Compound, Space group, Method, Remark, Formation energy referenced to the Fm-3m phases of Rb3CrF6 and Cs3CrF6 [meV atom⁻¹]
cubic CsRb2CrF6, "Fm-3m, no. 225", PBEsol, doubtful: the cell and its end members may not have kept one structure, 40.94